1. an isolated pair of neutral Fe and Hf atoms, lowest electronic state found, head-on collision, by centre-of-mass energy: scalar-relativistic LDA (remark: not checked against measurements; lacks spin-orbit coupling, which matters here) distance of closest approach (at 1 eV) 1.474 Å, distance of closest approach (at 3 eV) 1.439 Å, distance of closest approach (at 10 eV) 1.352 Å, distance of closest approach (at 30 eV) 1.218 Å, distance of closest approach (at 100 eV) 1.022 Å
2. gas-phase dissociative electron attachment e⁻ + GeCl(NMe2) → GeCl + NMe2⁻: r²SCAN-D4//ωB97X-D3(BJ) (remark: not checked against measurements) thermochemical threshold energy at 0 K 2.77 eV
3. substitutional nitrogen impurity (N_O) in low-density (5.53 g cm⁻³) amorphous InGaZnO4, at an O site originally bonded to Ga at 1.88 Å, Zn at 1.99 Å, Ga at 2.02 Å, In at 2.31 Å: HSE06 (relaxed in HSE06) (remark: a learned potential made the glass; not checked against measurements, and a related check on crystals missed; the RPA puts such levels lower in energy; one site in one model) transition level below conduction band (+1/-1) 0.82 eV
4. interstitial Cl in amorphous Ga-Zn oxide (Ga:Zn = 5:1), charge -1, as a chloride ion, with Cl bonded to Ga at 2.30 Å, Zn at 2.33 Å, Zn at 2.81 Å: r²SCAN (remark: a learned potential made the glass) highest harmonic wavenumber of the defect's atoms, with the host held 276 cm-1, Bader charge of that Cl -0.62 e